HSE06 run on Fe2Pt3Ni7 (No. 12) finished: computed band gap = 0.00 eV
HSE06 run on AgPbSeF (No. 129), +2% (001) biaxial strain, out-of-plane dimension fixed finished: computed direct gap E_g,dir = 2.309 eV, strain energy = 6.121 meV/atom, mean biaxial stress (tension positive) = 2.583 GPa
OFR2 run on Sn2Hg2Se3Te (No. 160) (remark: doubtful: it includes the strain energy of another functional's geometry) finished: formation energy per atom = -0.19 eV atom⁻¹
r2SCAN run on CsSrCO3F (P-6m2), -3% biaxial strain in the (11-20) plane finished: electron effective mass = 0.53 m₀
MACE-MPA-0 (machine-learned potential) run on PdPtGe (P63mc) finished: second-order elastic constant C44 = 54.33 GPa, polycrystalline Poisson's ratio ν (Hill average) = 0.367, longitudinal wave velocity of the polycrystalline aggregate = 4.063 km/s, v_t (polycrystal) = 1.859 km/s, Debye temperature Θ_D from the average sound velocity = 246.6 K
r2SCAN run on NaLa2TlS4 (No. 10) (remark: doubtful) finished: electron effective mass = 0.91 m₀
N12 run on CaZrO3 (No. 167) finished: electron effective mass = 0.77 m₀
SevenNet-0 (machine-learned potential) run on ordered ZnS0.6Se0.4 (No. 8) finished: V/N = 21.5 Å3/atom
PBEsol run on Pt4In3Ge (No. 139) finished: DOS near E_F (about ±0.2 eV) = 0.382 states/eV per atom
MS0 run on Y2GeC (No. 194) finished: V/N = 20.8 Å3/atom
PBEsol run on CsICl6 (No. 148), (0001) in-plane biaxial strain of -4.5% finished: V/N = 27.9 Å3/atom
PBEsol run on Li2CdSiS3Te (Cm) finished: V/N = 22.3 Å3/atom